Calculated properties

compound, space group, functional, result
CdTa(BF4)F6, P2_1/c, r²SCAN shifted to the HSE06 gap, refractive index at long wavelengths 1.48; electronic permittivity 2.20; refractive index at 589 nm 1.49; birefringence at long wavelengths 0.013; birefringence at 589 nm 0.014; Abbe number 78
Y2HfAlN, P4/mmm, r2SCAN, field gradient Vzz (Y) -12.1 ×10²¹ V/m²; field gradient's asymmetry (Y) 0.30; field gradient Vzz (Hf) -61.3 ×10²¹ V/m²; field gradient's asymmetry (Hf) 0.00; quadrupole coupling size (Hf) 4996 MHz; highest NQR line (Hf) 1071 MHz
Zr8Co2C, C2/m, r2SCAN, states at the Fermi level 0.93 per eV per atom
LiNiInF6, P42nm, HSE06, sizes of the largest moments within atomic spheres (Ni) 1.77 μB
orthorhombic EuCrO3, -, r²SCAN+U, states at the Fermi level per eV per atom of its element (Eu 5d) 0.027; states at the Fermi level per eV per atom of its element (Eu 4f) 1.16; states at the Fermi level per eV per atom of its element (Cr 3d) 0.39; states at the Fermi level per eV per atom of its element (O 2p) 0.14
Y6Pt2Zn, Immm, r2SCAN, colour CIELAB (L*) 78; colour CIELAB (a*) 1; colour CIELAB (b*) 2; colour CIELAB (C*) 2
InGaS3, P1, r²SCAN+rVV10, mean electron effective mass 0.27 m_e
V3Ni2Pd2As4, Pm, r2SCAN, formation energy -0.45 eV/atom
ordered Cs0.5K1.5ZnH4, P-3m1, r2SCAN, formation energy -0.27 eV/atom
LiTl2US4, P2/m, r2SCAN, volume 24.8 Å³/atom
SrCuBi2, I4/mmm, r²SCAN+rVV10, "electrons per atom (filled shells, Cu 3d) 9.8; band centre from the Fermi level (filled shells, Cu 3d) -2.94 eV; electrons per atom (filled shells, Bi 6s) 1.8; band centre from the Fermi level (filled shells, Bi 6s) -10.82 eV; electrons per atom (filled shells, Bi 6p) 3.9; band centre from the Fermi level (filled shells, Bi 6p) -2.32 eV"
BaAgIn2, Cmcm, r2SCAN, bulk modulus 39 GPa